Computed values

[PBE] NaAlSi (P4/nmm), +1% biaxial strain in the (001) plane: mean density of states in a window of roughly ±0.2 eV centred on E_F = 0.135 states/eV per atom
[PBEsol] B2 CoAl (Pm-3m): mean density of states in a window of roughly ±0.2 eV centred on E_F = 0.420 states/eV per atom, average Fermi velocity = 3.210 10⁵ m/s, free-carrier plasma energy averaged over all directions = 4.028 eV, product of resistivity and electron mean free path, averaged over directions = 17.07 10⁻¹⁶ Ω m²
[r2SCAN+rVV10] ZnSe (Fm-3m) (remark: doubtful): mean density of states in a window of roughly ±0.2 eV centred on E_F = 0.182 states/eV per atom
[PBE] TaWSi (P3m1): mean density of states in a window of roughly ±0.2 eV centred on E_F = 0.561 states/eV per atom, average Fermi velocity = 5.121 10⁵ m/s
[PBEsol] Ti₂Ga (P6₃/mmc), -1.5% biaxial strain in the (0001) plane: mean density of states in a window of roughly ±0.2 eV centred on E_F = 1.085 states/eV per atom, free-carrier plasma energy averaged over all directions = 3.612 eV, intraband plasma frequency ω_p (E ∥ ab) = 2.996 eV, Drude plasma energy ħω_p along the c axis = 4.603 eV, product of resistivity and electron mean free path, averaged over directions = 10.46 10⁻¹⁶ Ω m², in-plane ρλ product = 14.05 10⁻¹⁶ Ω m²
[PW91] NbB (Cmcm), on the lattice of WB: mean density of states in a window of roughly ±0.2 eV centred on E_F = 0.214 states/eV per atom, average Fermi velocity = 6.537 10⁵ m/s
[r2SCAN] bcc Ba: mean density of states in a window of roughly ±0.2 eV centred on E_F = 1.241 states/eV per atom, average Fermi velocity = 3.937 10⁵ m/s, free-carrier plasma energy averaged over all directions = 2.887 eV, product of resistivity and electron mean free path, averaged over directions = 25.57 10⁻¹⁶ Ω m²
[r2SCAN] CaRh₂Si₂ (I4/mmm): mean density of states in a window of roughly ±0.2 eV centred on E_F = 0.288 states/eV per atom